DFT results

formula & system & method & remark & gain in potential energy (at 0.8 fs) [eV] & gain in potential energy (at 5 fs) [eV] & gain in potential energy (at 9.2 fs) [eV] & gain in potential energy (at 13.6 fs) [eV] & gain in potential energy (at 18.5 fs) [eV] & gain in potential energy (at 25.2 fs) [eV] \\
\hline
fluorinated monoclinic HfO2(-111), with 18.3 F per nm², after adding 6.1 HF per nm² & one impact of a neutral 50 eV Ar atom, incident along the normal, aimed at a point 0.1 Å from the highest Hf atom, on a line that passes 1.11 Å from F 1.6 Å above the top and 1.72 Å from F 1.2 Å above the top, slab at 0 K, depths below the host's highest atom, negative above it & r2SCAN molecular dynamics & the total energy wasn't well conserved; one trajectory, not a mean & -0.02 & 0.12 & 1.55 & 7.83 & 11.56 & 25.54 \\